Formula; Space group; System; Theory; Remark; Result
D03 Fe3Al; -; Re on the Fe site (next to 8 Fe), on 1 of 24 sublattice sites; r2SCAN+rVV10; doubtful; net spin moment of the cell 56.85 μB
orthorhombic ordered GeS0.5Te0.5; Pmc21, orthorhombic; Al on the Ge site (next to 1 S), on 1 of 16 sublattice sites; DFT-LDA; doubtful; "net spin moment of the cell 0.000 μB; largest spin moment on one atom 0.000 μB"
trigonal TaV3Ga2C2; P3m1, trigonal; Fe on the vanadium site (site 1 of 3), dopant: Fe, 16.7%; DFT (r2SCAN); doubtful; net spin moment of the cell 1.629 μB
trigonal ordered Mg0.375Cd0.25Zn0.375O; P3m1, trigonal; neutral vacancy on the Zn sublattice (site 2 of 3), 48-site supercell; DFT (PBEsol); doubtful: the moment doesn't fit the electron count, so bands are partly filled on this k-mesh; "net spin moment of the cell 1.681 μB; largest spin moment on one atom 0.322 μB"
tetragonal TaO2; I41/a, tetragonal; vanadium on the Ta site, on 1 of 8 sublattice sites; r2SCAN+rVV10; doubtful: the moment doesn't fit the electron count, so bands are partly filled on this k-mesh; "net spin moment of the cell 2.907 μB; largest spin moment on one atom 2.163 μB"
orthorhombic Ca2NbN3; Cmc21, orthorhombic; neutral interstitial H, 36-site supercell; r2SCAN+rVV10; -; "net spin moment of the cell 1 μB; largest spin moment on one atom 0.176 μB"
Al5NAs3Sb; P1; Si substituting for Sb, 1 in 4; DFT-LDA; doubtful; "net spin moment of the cell 0.333 μB; largest spin moment on one atom 0.086 μB"
monoclinic ordered Mg0.25Zn0.75S0.75Te0.25; Pm, monoclinic; Li on the Zn site (site 3 of 3), dopant: Li, 16.7%; DFT (r2SCAN); doubtful: the k-mesh, or the interpolation on it, may be too coarse; "net spin moment of the cell 0.500 μB; largest spin moment on one atom 0.134 μB"
ScGe2TaO8; I-4m2; neutral H interstitial, 24-atom cell; DFT (PBEsol); -; net spin moment of the cell 0.926 μB
wolframite-type MgMoO4; -; Si on the O site (next to 1 Mg and 2 Mo), on 1 of 16 sublattice sites; PBEsol+SOC; -; "net spin moment of the cell 0.003 μB; largest spin moment on one atom 0.002 μB"
tetragonal SrCuF4; I4/mcm, tetragonal; S on the F site, on 1 of 16 sublattice sites; DFT (r2SCAN); -; "net spin moment of the cell 3 μB; largest spin moment on one atom 0.934 μB"
rhombohedral CrZrCN; R3m, rhombohedral; Hf on the Zr site, dopant: Hf, 14.3%; hybrid DFT (HSE06); not the ground state; "net spin moment of the cell 20.18 μB; largest spin moment on one atom 2.673 μB"
hexagonal ordered Ba0.5Ca0.5As; P-6m2, hexagonal; Si on the As site, on 1 of 16 sublattice sites; SCAN0; -; "net spin moment of the cell 1 μB; largest spin moment on one atom 0.172 μB"
monoclinic Al3PAs2; Pm, monoclinic; neutral vacancy on the As sublattice (site 3 of 4), 48-site supercell; revTPSS; -; "net spin moment of the cell 1 μB; largest spin moment on one atom 0.094 μB"
tetragonal Ra2ScCuO4; P4/mmm, tetragonal; Sn on the Sc site, on 1 of 4 sublattice sites; hybrid DFT (HSE06); doubtful; "net spin moment of the cell 0.250 μB; largest spin moment on one atom 0.005 μB"
orthorhombic ordered Mg0.4Cd0.4Zn0.2S; Imm2, orthorhombic; As on the S site (site 5 of 5), on 1 of 15 sublattice sites; r2SCAN+rVV10; -; "net spin moment of the cell 1 μB; largest spin moment on one atom 0.373 μB"
orthorhombic Mg2Zn5O7; Imm2, orthorhombic; neutral vacancy on the Zn sublattice (site 3 of 3), 28-site supercell; DFT (PBEsol); doubtful: the moment doesn't fit the electron count, so bands are partly filled on this k-mesh; "net spin moment of the cell 1.867 μB; largest spin moment on one atom 0.300 μB"
TlCuHfSe3; Cmcm; Cd substituting for Tl, 25% Cd; MGGAC; -; "net spin moment of the cell 0.996 μB; largest spin moment on one atom 0.251 μB"
orthorhombic Ca2AsH; Cmcm, orthorhombic; neutral vacancy on the As sublattice, 32-site supercell; DFT (PBEsol); doubtful: the moment doesn't fit the electron count, so bands are partly filled on this k-mesh; "net spin moment of the cell 0.778 μB; largest spin moment on one atom 0.026 μB"
NaLi4NBr2; R-3m; neutral Li vacancy (6-fold site), 32-atom cell; DFT-LDA; -; "net spin moment of the cell 1 μB; largest spin moment on one atom 0.152 μB"
triclinic H4MnPO5F; P-1, triclinic; Fe on the Mn site, on 1 of 4 sublattice sites; LDA+U; -; "net spin moment of the cell 19 μB; largest spin moment on one atom 4.656 μB"
trigonal ordered AlP0.5As0.5; P3m1, trigonal; neutral native As interstitial, 64-site supercell; hybrid DFT (HSE06); doubtful; "net spin moment of the cell 0.500 μB; largest spin moment on one atom 0.087 μB"
LiLa2FeO6; R-3; Hf substituting for La, 1 in 8; optB88-vdW+U; not the ground state; "net spin moment of the cell 11 μB; largest spin moment on one atom 2.828 μB"
triclinic Na4MoN2O2; P-1, triclinic; Cl on the O site (4-fold site), on 1 of 8 sublattice sites; DFT-LDA; -; "net spin moment of the cell 1 μB; largest spin moment on one atom 0.567 μB"